Task: estimate the SOGGA result for InAlTe3 in P21/m.
Answer: formation energy per atom -0.23 eV atom⁻¹

Task: estimate the optB88-vdW result for Ti3Ag5 in Amm2.
Answer: formation energy per atom 0.10 eV atom⁻¹

Task: estimate the DFT (r2SCAN) result for HfW2C2 in R-3m.
Answer: formation energy per atom -0.45 eV atom⁻¹

Task: estimate the DFT (PBEsol) result for Cd3ZnS2Se2 in R3m.
Answer: formation energy per atom -0.63 eV atom⁻¹